Simulation summary

low-density a-InGaZnO4 model with ρ = 5.24 g·cm⁻³, O atom (bonded to 3 Ga at 1.85 to 1.91 Å), defect-free quenched configuration #7
functional: r2SCAN with semicore states
remark: such values missed their lab check; a learned potential made the glass
¹⁷O quadrupolar coupling constant C_Q: 6.44 MHz

amorphous SiO2 with 4.1 OH per nm², carrying the product of O-H* + MoOCl4 → O-MoOCl3* + HCl, reaction MoOCl3* + H2 → MoHOCl2* + HCl, 1.45 nm² cell, gas at 10 Pa
functional: transition-state theory on rev-vdW-DF2//r2SCAN+rVV10
remark: not checked against measurements; one patch of a glass that a learned potential made; the slab has a lower form
Arrhenius parameter Ea for the rate constant from the adsorbed state at 250 °C: 1.27 eV
base-10 logarithm of the unimolecular rate constant from the adsorbed state in s⁻¹ at 250 °C: -3.3
log10(k_−1/s⁻¹) for the reverse step at 250 °C: 6.4
kB T² d ln k_des/dT for the gaseous product at 250 °C: 0.27 eV
log10 k_des (k_des in s⁻¹) for the gaseous product at 250 °C: 12.1
log10 of the reactive sticking probability at 250 °C: -15.2

Ru (0001), bare, reaction AlMe3 → AlMe2* + Me* (AlMe3 = trimethylaluminium) at a full inhibitor layer of butanethiol (bound by BuSH → C4H9S* + ½ H2; 5.7 per nm²), less one molecule per cell,, 1.57 nm² supercell
functional: optB88-vdW//r2SCAN+rVV10
remark: not checked against measurements; the top may be a constrained point on the way into the layer
ETS − E(separated reactants): -0.49 eV